Computed values

When Y2Ru5GeB2 (P4/mbm, No. 127) is calculated with r2SCAN, the (ρλ)_max (worst transport axis) is 18.1 ×10⁻¹⁶ Ω m².

When NaMoSbO5 (P2_1/c, No. 14) is calculated with r2SCAN, the K/G is 2.13, the longitudinal wave speed c_L is 4.04 km s⁻¹, the transverse wave speed c_T is 2.17 km s⁻¹, the average sound velocity is 2.42 km s⁻¹, the Debye temperature θ_D is 286 K and the minimum lattice thermal conductivity κ_min is 0.73 W/(m·K).

When ScTi2Mn9 (R-3m, No. 166) is calculated with r2SCAN, the slope of ln(magnetic moment) vs. ln(volume) is 1.35 and the K is 69.3 GPa.

When K(UO2)2(C2O4)2(OH)·2H2O (P21/m) is calculated with r2SCAN+U, the number of electrons in occupied 1s states per H atom is 0.3, the DOS-weighted average of E − E_VBM over occupied H 1s states is -6.01 eV, the number of electrons in occupied 2p states per C atom is 1.9, the DOS-weighted average of E − E_VBM over occupied C 2p states is -6.29 eV, the number of electrons in occupied 2p states per O atom is 4.6 and the DOS-weighted average of E − E_VBM over occupied O 2p states is -2.85 eV.

When K2Ag (P6/mmm, No. 191) is calculated with r2SCAN, the ω_p is 3.54 eV, the rms electron group velocity at E_F is 6.78 ×10⁵ m/s, the product of electrical resistivity ρ and carrier mean free path λ is 27.0 ×10⁻¹⁶ Ω m², the smallest intraband plasma frequency is 3.46 eV, the largest principal plasma frequency is 3.69 eV and the ρ_0λ along the best axis is 22.8 ×10⁻¹⁶ Ω m².

When La3CoAl (C2/m, No. 12) is calculated with r2SCAN, the Al quadrupolar coupling constant C_Q (absolute value) is 4.63 MHz and the highest pure quadrupole resonance frequency of aluminum is 1.27 MHz.

We ran r2SCAN on Ni3Pt (Pmm2, No. 25) and found that its mean atomic volume is 12.0 Å³/atom.

When K4MnU3S12 (Im-3m, No. 229) is calculated with r2SCAN+rVV10, the size of the spin moment per manganese atom with spin-orbit interaction included is 4.25 Bohr magnetons, the size of the spin moment per uranium atom with spin-orbit interaction included is 0.17 Bohr magnetons and the net spin moment with SOC is 4.96 μB per formula unit.

When Zn3Ga2Se6 (R3) is calculated with r2SCAN, the single-crystal elastic constant C11 is 78.0 GPa, the single-crystal elastic constant C12 is 30.7 GPa, the single-crystal elastic constant C13 is 23.0 GPa, the single-crystal elastic constant C33 is 108 GPa, the single-crystal elastic constant C44 is 23.8 GPa and the single-crystal elastic constant C14 is 0.1 GPa.

We ran r2SCAN on LuAgOTe (P4/nmm) and found that its energy separation ΔE to the next valence band is 0.03 eV.

We ran r2SCAN on SrPd2GaAl (P4/nmm, No. 129) and found that its lightness (L*) is 87, its color coordinate a* is -2, its CIE b* is 11 and its metric chroma C*_ab is 11.

We ran r2SCAN+rVV10 on K2PtSe2 (Immm, No. 71) and found that its hole effective mass along the a axis is 0.92 m₀, its b-axis hole effective mass is 1.7 m₀ and its m*_h,∥c is 26 m₀.

When PaNi2H6 (P6/mmm) is calculated with r2SCAN, the number of electrons in occupied 6d states per Pa atom is 2.8, the DOS-weighted average of E − E_F over occupied Pa 6d states is -4.54 eV, the number of electrons in occupied 5f states per Pa atom is 1.9, the DOS-weighted average of E − E_F over occupied Pa 5f states is -1.15 eV, the number of electrons in occupied 3d states per Ni atom is 8.8 and the DOS-weighted average of E − E_F over occupied Ni 3d states is -2.61 eV.

We ran r2SCAN on Co2NiIr (I-4m2, No. 119) and found that its size of the spin moment per cobalt atom with spin-orbit interaction included is 2.06 Bohr magnetons, its size of the spin moment per nickel atom with spin-orbit interaction included is 0.75 Bohr magnetons, its size of the spin moment per iridium atom with spin-orbit interaction included is 0.86 Bohr magnetons and its net spin moment with SOC is 5.45 μB per formula unit.

When Ti5MnRu4 (P4/mmm) is calculated with r2SCAN, the computed band-gap energy is 0.00 eV.

When Cr8Ru (I4/mmm, No. 139) is calculated with r2SCAN (remark: metallic, and in good metals electrons carry most of the heat), the K/G is 1.10, the longitudinal wave speed c_L is 6.22 km s⁻¹, the transverse wave speed c_T is 3.99 km s⁻¹, the average sound velocity is 4.38 km s⁻¹, the Debye temperature θ_D is 555 K and the minimum lattice thermal conductivity κ_min is 1.4 W/(m·K).

When LaAgIn6 (Cmmm) is calculated with r2SCAN, the bare Drude plasma energy is 4.83 eV, the lowest unscreened intraband plasma energy over electric-field directions is 4.49 eV, the first (lowest) plasmon energy is 11.17 eV, the LSPR quality factor −ε′/ε″ (λ = 633 nm) is 1.1, the solar absorptance of an opaque sample is 23 % and the visible light transmittance of a 10 nm film is 18 %.

When Zr2CuZn (P4/mmm, No. 123) is calculated with r2SCAN, the closest Zr–Cu contact distance is 2.85 Å and the closest Zr–Zn contact distance is 2.85 Å.

When lithium cobalt silicate (Li2CoSiO4) (Pmn2_1, No. 31) is calculated with r2SCAN+U, the magnetic moment is 0.00 μB per atom.

When BaPdPt (Imma, No. 74) is calculated with r2SCAN, the absorptive part of the interband relative permittivity at 0.5 eV is 18, the absorptive part of the interband relative permittivity at 0.75 eV is 21, the absorptive part of the interband relative permittivity at 1 eV is 19, the absorptive part of the interband relative permittivity at 1.25 eV is 19, the absorptive part of the interband relative permittivity at 1.5 eV is 22 and the absorptive part of the interband relative permittivity at 2 eV is 24.

We ran r2SCAN on MgPd5Au6 (Immm, No. 71) and found that its (ρλ)_max (worst transport axis) is 16.3 ×10⁻¹⁶ Ω m².

We ran HSE06 on KNaGe2Cl6 (C2/c, No. 15) and found that its computed band-gap energy is 4.58 eV.

We ran r2SCAN on hexagonal dysprosium trihydride and found that its reflectance at 450 nm is 29 %, its reflectance at 550 nm is 26 %, its reflectance at 633 nm is 25 % and its reflectance at 650 nm is 24 %.

We ran HSE06 on Y2BiAs (R-3m, No. 166) and found that its computed band gap with SOC is 0.00 eV.